DFT results

crystal	space group	method	result
V₆FeCo	P4/mmm	r²SCAN	shear modulus μ 77.6 GPa; modulus of elasticity in tension 201 GPa; Poisson ratio (ν) 0.29; crystal density 7.02 g/cc; bulk modulus of elasticity 161 GPa; elastic anisotropy index Aᵁ 0.48
YSc2IrO8	Cmmm	r²SCAN	density of states at the Fermi energy 0.18 per eV per atom